Zn2Sn2SbP3 in C2 by r2SCAN -> volumetric mass density 4.919 g/cm3, average distance from each atom to its closest neighbor 2.450 angstrom, unit-cell edge length a 13.01 angstrom, cell parameter along the b axis 5.811 angstrom, unit cell dimension c 5.821 angstrom, β angle of the conventional unit cell 116.6 deg
SrP in C2/m by r2SCAN -> volumetric mass density 3.699 g/cm3, average distance from each atom to its closest neighbor 2.653 angstrom, unit-cell edge length a 10.93 angstrom, cell parameter along the b axis 4.301 angstrom, unit cell dimension c 4.597 angstrom, β angle of the conventional unit cell 99.81 deg
HfTi2Fe3Al6 in Imm2 by r2SCAN -> volumetric mass density 6.073 g/cm3, average distance from each atom to its closest neighbor 2.575 angstrom, unit-cell edge length a 4.265 angstrom, cell parameter along the b axis 12.79 angstrom, unit cell dimension c 6.051 angstrom, average distance from the Fe site to its 14 nearest neighbors 2.789 angstrom
CuPtAl2 in Cmmm by r2SCAN -> volumetric mass density 9.446 g/cm3, average distance from each atom to its closest neighbor 2.622 angstrom, unit-cell edge length a 5.796 angstrom, cell parameter along the b axis 5.797 angstrom, unit cell dimension c 3.271 angstrom, average distance from the Cu site to its 12 nearest neighbors 2.714 angstrom
MoVSe4 in P-6m2 by r2SCAN+rVV10 -> volumetric mass density 6.217 g/cm3, average distance from each atom to its closest neighbor 2.509 angstrom, unit-cell edge length a 3.318 angstrom, unit cell dimension c 12.96 angstrom, average distance from the Se site to its 3 nearest neighbors 2.509 angstrom
Mg2ScCu in F-43m by r2SCAN -> volumetric mass density 3.519 g/cm3, average distance from each atom to its closest neighbor 2.888 angstrom, unit-cell edge length a 6.669 angstrom, average distance from the Cu site to its 8 nearest neighbors 2.888 angstrom
Au2ZnCl4 in I-42m by PBEsol -> volumetric mass density 5.434 g/cm3, average distance from each atom to its closest neighbor 2.344 angstrom, unit-cell edge length a 6.204 angstrom, unit cell dimension c 9.546 angstrom, mean Au–neighbor distance (4 nearest neighbors) 2.531 angstrom
zirconium(IV) carbide in P6/mmm by r2SCAN -> volumetric mass density 6.258 g/cm3, average distance from each atom to its closest neighbor 2.349 angstrom, unit-cell edge length a 5.246 angstrom, unit cell dimension c 3.447 angstrom, average distance from the C site to its 5 nearest neighbors 2.360 angstrom [experiment: ZrC (Fm-3m): density = 6730 kg/m³]
CaPbCdO2Br2 in Cm by HSE06 -> volumetric mass density 5.830 g/cm3, average distance from each atom to its closest neighbor 2.406 angstrom, unit-cell edge length a 12.39 angstrom, cell parameter along the b axis 3.908 angstrom, unit cell dimension c 7.655 angstrom, β angle of the conventional unit cell 122.1 deg
Ba2BO3Cl in P-3m1 by HSE06 -> volumetric mass density 4.364 g/cm3, average distance from each atom to its closest neighbor 2.028 angstrom, unit-cell edge length a 5.489 angstrom, unit cell dimension c 10.76 angstrom, mean Cl–neighbor distance (5 nearest neighbors) 3.289 angstrom
In2GaAl2N5 in Cm by r2SCAN -> volumetric mass density 5.640 g/cm3, average distance from each atom to its closest neighbor 1.952 angstrom, unit-cell edge length a 17.03 angstrom, cell parameter along the b axis 3.262 angstrom, unit cell dimension c 4.666 angstrom, β angle of the conventional unit cell 105.9 deg
ordered Hf0.5Zr1.5Ag in P4mm by r2SCAN -> volumetric mass density 8.764 g/cm3, average distance from each atom to its closest neighbor 3.011 angstrom, unit-cell edge length a 3.248 angstrom, unit cell dimension c 11.99 angstrom, average distance from the Ag site to its 12 nearest neighbors 3.095 angstrom
lithium fluoride, -1.6% biaxial strain in the (110) plane by PBEsol -> volumetric mass density 2.751 g/cm3, average distance from each atom to its closest neighbor 1.969 angstrom, smallest first-neighbour distance of lithium 1.969 angstrom, largest Li–ligand distance in the first coordination shell 1.994 angstrom, strain component in the direction normal to (110) 0.826 % [experiment: unstrained LiF (cubic, Fm-3m): density = 2.64 g/cm³ (298 K)]
HfZrTiTe5S in P1 by r2SCAN+D3(BJ) -> volumetric mass density 6.342 g/cm3, average distance from each atom to its closest neighbor 2.662 angstrom, unit-cell edge length a 6.660 angstrom, cell parameter along the b axis 6.683 angstrom, unit cell dimension c 6.698 angstrom, mean S–neighbor distance (3 nearest neighbors) 2.501 angstrom
Mg2Hg2Zn3Te7 in R3m by HSE06 -> volumetric mass density 5.677 g/cm3, average distance from each atom to its closest neighbor 2.721 angstrom, unit-cell edge length a 4.498 angstrom, average distance from the Mg site to its 4 nearest neighbors 2.778 angstrom
In2Al3N3P2 in R3m by r2SCAN -> volumetric mass density 4.308 g/cm3, average distance from each atom to its closest neighbor 2.069 angstrom, unit-cell edge length a 3.518 angstrom, unit cell dimension c 44.72 angstrom, mean first-shell distance at the In site 2.160 angstrom
Sn2Ge3Se2TeS2 in Cm by PBEsol -> volumetric mass density 5.607 g/cm3, average distance from each atom to its closest neighbor 2.622 angstrom, unit-cell edge length a 12.73 angstrom, cell parameter along the b axis 5.742 angstrom, unit cell dimension c 8.936 angstrom, β angle of the conventional unit cell 133.1 deg
ordered Ba0.2Sr0.8Te in C2/m by PBEsol -> volumetric mass density 5.028 g/cm3, average distance from each atom to its closest neighbor 3.306 angstrom, unit-cell edge length a 15.65 angstrom, cell parameter along the b axis 4.719 angstrom, unit cell dimension c 11.56 angstrom, β angle of the conventional unit cell 119.5 deg
NbV2S3 in R32 by r2SCAN -> volumetric mass density 5.720 g/cm3, average distance from each atom to its closest neighbor 2.409 angstrom, unit-cell edge length a 5.556 angstrom, unit cell dimension c 9.481 angstrom, mean Nb–neighbor distance (6 nearest neighbors) 2.455 angstrom, mean V–neighbor distance (6 nearest neighbors) 2.425 angstrom
LiCa2AgBr6 in R3 by r2SCAN -> volumetric mass density 3.872 g/cm3, average distance from each atom to its closest neighbor 2.785 angstrom, unit-cell edge length a 7.137 angstrom, unit cell dimension c 19.67 angstrom, average distance from the Br site to its 4 nearest neighbors 2.875 angstrom
V3Mn6AlGa2 in Immm by r2SCAN (remark: doubtful) -> volumetric mass density 6.475 g/cm3, average distance from each atom to its closest neighbor 2.619 angstrom, unit-cell edge length a 4.278 angstrom, cell parameter along the b axis 6.061 angstrom, unit cell dimension c 12.84 angstrom, mean Ga–neighbor distance (8 nearest neighbors) 2.622 angstrom
Sn2Zn3Te5 in I-4m2 by r2SCAN -> volumetric mass density 5.153 g/cm3, average distance from each atom to its closest neighbor 2.754 angstrom, unit-cell edge length a 4.439 angstrom, unit cell dimension c 35.04 angstrom, average distance from the Sn site to its 4 nearest neighbors 3.095 angstrom
TiPt3In2 in P4/mmm by PBEsol -> volumetric mass density 14.17 g/cm3, average distance from each atom to its closest neighbor 2.763 angstrom, unit-cell edge length a 3.281 angstrom, unit cell dimension c 9.396 angstrom, mean first-shell distance at the Pt site 2.949 angstrom
Ga5Al3Sb2As6 in Amm2 by HSE06 -> volumetric mass density 4.780 g/cm3, average distance from each atom to its closest neighbor 2.486 angstrom, unit-cell edge length a 4.101 angstrom, cell parameter along the b axis 16.41 angstrom, unit cell dimension c 11.59 angstrom, mean Sb–neighbor distance (4 nearest neighbors) 2.616 angstrom